Simulation summary

r²SCAN gives hexagonal ScZr$_{2}$Ga$_{6}$ (No. 191) a Bader partial charge averaged over Sc sites of 1.50 e, a Bader partial charge averaged over Zr sites of 1.42 e and a Bader partial charge averaged over Ga sites of -0.72 e.
r²SCAN predicts that rhombohedral SrPtSi$_{2}$ (No. 166) has a spectral width of the hyperbolic regime of 0.00 eV and a mean imaginary dielectric constant ε₂ due to interband transitions at wavelengths of 800 to 2500 nm of 16.
r²SCAN predicts that tetragonal V$_{2}$FePt (No. 123) has a reflectance at a wavelength of 450 nm of 60 %, a reflectance at a wavelength of 550 nm of 55 %, a reflectance at a wavelength of 633 nm of 57 % and a reflectance at a wavelength of 650 nm of 57 %.
r²SCAN predicts that rhombohedral Zr$_{7}$PS$_{12}$ (No. 148) has an unscreened Drude plasma energy of 1.69 eV, an unscreened plasma energy (minimum over polarisation directions) of 1.56 eV, a first (lowest) plasmon energy of 19.45 eV, a solar absorptance α$_{s}$ (opaque) of 69 %, a VLT (10 nm film) of 41 % and a spectral width of the hyperbolic regime of 0.00 eV.
r²SCAN gives tetragonal Ti$_{4}$MoTe$_{4}$ (No. 87) a D(E$_{F}$) with spin-orbit interaction of 0.23 per eV per atom.
r²SCAN predicts that rhombohedral MgRh$_{3}$Ge$_{7}$ (No. 167) has a mean imaginary dielectric constant ε₂ due to interband transitions at wavelengths of 800 to 2500 nm of 32.
r²SCAN gives tetragonal La$_{2}$Ni$_{3}$AgSb$_{4}$ (No. 115) a mean imaginary dielectric constant ε₂ due to interband transitions at wavelengths of 800 to 2500 nm of 29.
r²SCAN predicts that rhombohedral La$_{12}$Co$_{7}$Al (No. 148) has an occupation n_5d per La atom of 2.3, a band center ε_5d − E$_{F}$ of occupied La states of -1.56 eV, an occupation n_4f per La atom of 0.2, a band center ε_4f − E$_{F}$ of occupied La states of -1.43 eV, an occupation n_3d per Co atom of 7.9 and a band center ε_3d − E$_{F}$ of occupied Co states of -1.69 eV.
r²SCAN gives RbK₂ZnF₆ (P2₁/c) a magnetic moment on the zinc atom of 0.29 Bohr magnetons.
r²SCAN gives trigonal BaLaCu$_{2}$Ge$_{2}$ (No. 164) a volume-normalized absorption cross section of a small nanosphere in water (400–700 nm) of 23 μm²/μm³ and a volume-normalized absorption cross section of a small nanosphere in water (700–1350 nm) of 5.6 μm²/μm³.
r2SCAN+U gives monoclinic Ag$_{2}$Cu$_{2}$F$_{7}$ (No. 12) a magnetization M of 0.18 μB per atom.
r²SCAN gives cubic WCrMnAl (No. 216) a volume per atom of 13.1 Å³/atom.
r²SCAN predicts that Fe2Co3 (I4/mmm) has a distance between the nearest iron and cobalt atoms of 2.43 Å.
r²SCAN predicts that monoclinic YAg$_{2}$F$_{6}$ (No. 12) has a magnetization M of 0.11 μB per atom.
r²SCAN gives orthorhombic SrB$_{5}$O$_{7}$F$_{3}$ (No. 36) a hole effective mass along c of 1.7 m_0, an effective mass of holes in the a direction of 9.9 m_0 and a b-axis hole mass m$_{h}$,b of 22 m_0.
r2SCAN+rVV10 gives monoclinic Sn(HF$_{2}$)F$_{3}$ (No. 15) a distance between the nearest hydrogen and fluorine atoms of 1.14 Å and a distance between the nearest tin and fluorine atoms of 1.89 Å.